Computed values

PBEsol gives Ta₂Mn₃Au in No. 194 a second-order elastic constant C33 of 415.7 GPa, a second-order elastic constant C44 of 94.93 GPa, a Hill-averaged Poisson ratio of 0.317, an aggregate compressional wave velocity VP of 5.285 km/s, a S-wave velocity of the polycrystalline material of 2.733 km/s and a Debye temperature ΘD from the average sound velocity of 380.6 K.